DFT results

formula & space group & case & theory & remark & result & experiment \\
\hline
Hf$_{2}$ZrTiO$_{8}$ & No. 121 & +1.6% strain along [100], no Poisson relaxation & PBEsol & - & theoretical electronic band gap 3.26 eV & - \\
HfMoO$_{5}$ & No. 5 & at p = 8 GPa & PBE0@PBE & - & theoretical electronic band gap 4.51 eV & - \\
orthorhombic magnesium germanium nitride & - & under biaxial strain of +1% in the (100) plane & PBE+D3 & - & mean atomic volume 12.3 Å³ per atom & - \\
Cr$_{2}$Mn$_{2}$C & No. 123 & - & vdW-DF & - & D(E) averaged from about 0.2 eV below to about 0.2 eV above E$_{F}$ 1.208 states/eV per atom & - \\
6H-SiC & P63mc & started as P63mc (form 1) & r2SCAN & doubtful: it includes the strain energy of another functional's geometry & energy difference ΔE with respect to the P3m1 phase -0.20 meV/atom & - \\
InF3 & Pm-3m & -3.6% biaxial strain in the (001) plane, other dimensions held & GW (G0W0@PBE) & - & theoretical electronic band gap 8.07 eV & unstrained InF3 (R-3c): band gap = 8.2 eV \\
bulk Janus 3R-MoSSe & - & - & PBE & - & theoretical smallest direct gap 1.684 eV & - \\
Ta2Mo3Co3 & Amm2 & at 3 GPa & PET-OMAD-S (machine-learned potential) & - & mean atomic volume 13.9 Å³ per atom & - \\
ZrRuN2 & R-3m & +2% biaxial strain in the (0001) plane, other dimensions held & PBE & - & average nearest-neighbor distance 2.233 Å; shortest center-to-vertex distance in the N coordination polyhedron 2.212 Å; longest N–X distance (X = first-shell neighbor) 2.297 Å & - \\
Ti2SeS & Pmm2 & - & LDA & - & mean atomic volume 15.1 Å³ per atom & - \\
MgZnPI & - & 2D sheet, +3% in-plane uniaxial strain perpendicular to the shortest lattice vector & PW91 & - & theoretical smallest direct gap 0.932 eV & - \\
SnSi$_{7}$ & No. 215 & - & PBEsol0 & - & theoretical electronic band gap 1.32 eV & - \\
HfVN$_{2}$ & No. 187 & in the HfNbN$_{2}$ lattice & LDA & - & D(E) averaged from about 0.2 eV below to about 0.2 eV above E$_{F}$ 0.470 states/eV per atom; average electron speed at the Fermi level 3.018 10⁵ m/s & - \\
Mg$_{3}$BiPAs$_{2}$ & No. 187 & at p = 0.5 GPa & r2SCAN & without LO-TO splitting & highest phonon wavenumber at q = 0 (without LO–TO splitting) 434 cm-1 & - \\
Pb$_{3}$Sn$_{2}$MgS$_{6}$ & No. 99 & at p = 0.5 GPa & r2SCAN & - & mean atomic volume 24.7 Å³ per atom & - \\
W$_{3}$MoS$_{8}$ & No. 44 & -2% uniaxial deformation along [100] & PBE+D3(BJ) & - & hole effective mass m$_{h}$* harmonically averaged over directions 0.687 m_e; strain energy 5.568 meV/atom; uniaxial stress (tension positive) -5.117 GPa & - \\
W$_{3}$MoS$_{6}$Se$_{2}$ & No. 156 & - & PBE0 & - & theoretical smallest direct gap 2.380 eV & - \\
BeCo & No. 221 & - & PBE & - & magnetization M 0.18 μB/atom & - \\
Sn$_{4}$S$_{7}$Te & No. 156 & - & r2SCAN+D3(BJ) & - & a-axis lattice constant 3.704 Å; c-axis length 24.30 Å; density ρ 4.754 g/cm³; average nearest-neighbor distance 2.607 Å; shortest center-to-vertex distance in the Te coordination polyhedron 2.889 Å; longest Te–X distance (X = first-shell neighbor) 2.889 Å & - \\
Ta$_{2}$Mo$_{2}$TiC$_{5}$ & No. 139 & - & SevenNet-l3i5 (machine-learned potential) & without LO-TO splitting & highest phonon wavenumber at q = 0 (without LO–TO splitting) 714 cm-1 & - \\
PtZrTiS6 & - & sheet & HSE06 & - & theoretical electronic band gap 1.75 eV & - \\
Ba$_{2}$TiSnO$_{6}$ & No. 123 & under biaxial strain of +3% in the (001) plane & r2SCAN & - & lattice strain perpendicular to the (001) planes -1.822 % & - \\
Ge$_{3}$Si & No. 12 & under biaxial strain of -0.8% in the (100) plane & GFN1-xTB (tight binding) & - & lowest optical phonon frequency at Γ (imaginary shown as negative) 63.97 cm-1 & - \\
CrTaNbC$_{3}$ & No. 38 & ferromagnetic (100) planes stacked antiferromagnetically & PBEsol & - & magnetization M 0.00 μB/atom & - \\
Pb4SSe3 & P4/mmm & -4.5% uniaxial strain along [001] & PBE & without LO-TO splitting & highest phonon wavenumber at q = 0 (without LO–TO splitting) 212 cm-1 & - \\
SnCdO$_{2}$ & No. 99 & at p = 4.5 GPa & PBE+D3(BJ) & doubtful: the gap is so narrow that the bands may be inverted & hole effective mass m$_{h}$* harmonically averaged over directions 0.463 m_e & - \\
Ge$_{2}$ZrNbO$_{6}$ & No. 25 & at p = 3 GPa & PBEsol & - & mean atomic volume 13.1 Å³ per atom & - \\
LuIn$_{2}$Ge & No. 123 & - & PET-MAD-S 1.6 (machine-learned potential) & - & lowest optical phonon frequency at Γ (imaginary shown as negative) -43.47 cm-1 & - \\
Sc2BiSbSe4Te2 & - & sheet, -1% biaxial strain in its plane & PET-OMat-S (machine-learned potential) & - & strain energy 1.662 meV/atom; mean in-plane 2D stress (positive = tensile) -0.940 N/m & - \\
BaSrTi$_{2}$O$_{6}$ (BST 50/50) & No. 25 & +2.25% uniaxial deformation along [100] & PBEsol & - & longest Ba–X distance (X = first-shell neighbor) 2.855 Å; average strain perpendicular to the loading direction -0.671 % & - \\
Ga$_{3}$AlAs$_{4}$ & No. 156 & +1.5% uniaxial deformation along [0001] & GFN1-xTB (tight binding) & - & strain energy 1.720 meV/atom; uniaxial stress (tension positive) 1.554 GPa & - \\
Pb$_{3}$Sn & No. 160 & - & PBE & - & mean atomic volume 41.7 Å³ per atom & - \\